Y3Al5O12 garnet, Cr_i
functional: DFT (r2SCAN)
remark: this charge state isn't settled
net atomic charge of Cr from Bader analysis, defect charge state 0: 0.93 e